Calculated properties

crystal; symmetry; system; theory; result
AgBI4; P-42c; -; r2SCAN; "elastic shear modulus 4 GPa; Young's modulus 11 GPa"
Co4Ni; I4/m; (231) surface; r2SCAN; work function Φ 4.64 eV
Mg3MoN4; P-6m2, hexagonal; -; r2SCAN; net magnetic moment μ 0.00 μB/atom
Zr7CN8; C2/m, monoclinic; -; HSE06; calculated band-gap energy 0.57 eV
FeO; C2/c, monoclinic; double counting: following, bands: pbesol, kelvin: 600; PBEsol+DMFT at 600 K, paramagnetic; "Eg (DMFT, paramagnetic) 2.2 eV; largest long-lived local moment of the paramagnet along a single axis from dynamical mean-field theory 3.85 Bohr magnetons; largest DMFT instantaneous local moment m_inst along the spin quantisation axis 3.87 Bohr magnetons"
chalcopyrite-type ZnSnSb2 (116) surface; -; -; r2SCAN+rVV10; surface formation energy 0.67 J/m^2
MgNi3Pd4 (001) surface; P4/mmm, tetragonal; -; r2SCAN; surface formation energy 1.57 J/m^2
MnS; Ibam, orthorhombic; -; HSE06; calculated direct gap Eg^dir 3.06 eV
Sc3AsSe6; C2/m, monoclinic; -; r2SCAN+rVV10; "density ρ 4.64 g/cm^3; energy above the lowest-energy combination of other phases 72 meV/atom; cohesive energy (E_coh) 4.64 eV/atom"
Ti5Ni8Al3; Pm-3m; -; r2SCAN; "elastic shear modulus 62 GPa; Young's modulus 166 GPa"
GeMoO5; P-1, triclinic; no spin; r2SCAN+rVV10; heat of formation -1.97 eV/atom
WO2; Pbcn, orthorhombic; element: W; PBEsol+U+V (U and V by linear response); PBEsol+U+V max. site moment 0.86 Bohr magnetons
LaAgRuO4; P2_1/c, monoclinic; -; r2SCAN; net magnetic moment μ 0.00 μB/atom
FeRhO3; P6_3/mmc, hexagonal; -; r2SCAN+U; E(lowest non-FM order) − E(FM) -264 meV per magnetic atom
Ni9Rh4In3; P-43m, cubic; -; r2SCAN; heat of formation -0.02 eV/atom
CuSn2Bi3; P3m1, trigonal; -; r2SCAN+rVV10; heat of formation 0.05 eV/atom
Ni5Si; Cmmm, orthorhombic; -; r2SCAN; V/N 10.4 Å3/atom
WMn3C; Pm-3m, cubic; -; r2SCAN; V/N 11.0 Å3/atom
cubic FeGe (201) surface; -; -; r2SCAN; surface formation energy 1.17 J/m^2
Ca2NiN2; I4/mmm, tetragonal; -; r2SCAN; "density ρ 3.63 g/cm^3; energy above the lowest-energy combination of other phases -55 meV/atom; cohesive energy (E_coh) 4.53 eV/atom"
Fe2CoSi; P4/nmm, tetragonal; -; r2SCAN with spin-orbit coupling in second variation; orbital contribution μL to the moment of the most magnetic atom in r²SCAN 0.035 Bohr magnetons
MgMnO2; I-42d, tetragonal; -; r2SCAN+U; bulk modulus K 122 GPa
Mg3MnRu3Sb3O20; Cmm2, orthorhombic; -; r2SCAN; "stabilization energy of the most stable spin configuration found, collinear or not, relative to the trial's own configuration 0.0 meV per magnetic atom; stabilisation energy of non-collinear magnetic order at fixed crystal structure 0.0 meV per magnetic atom; energy lowering from the most stable collinear to a non-collinear spin structure 0.0 meV per magnetic atom; noncoplanar energy gain ΔE vs. the lowest collinear or coplanar spin arrangement 0.0 meV per magnetic atom; magnetisation with non-collinear order allowed 0.07 T; net moment per magnetic atom from an unconstrained noncollinear calculation 0.49 Bohr magnetons"
In2GeTe4; P-3m1; -; r2SCAN+rVV10; heat of formation -0.27 eV/atom